At the r2SCAN+rVV10 level, C7H16N2O4 (space group P21, No. 4) shows a hole mass (at 15° from the normal to the ab plane) of 8.1 m_e, a hole mass (at 15° from a) of 19 m_e and a hole mass (along b) of 23 m_e.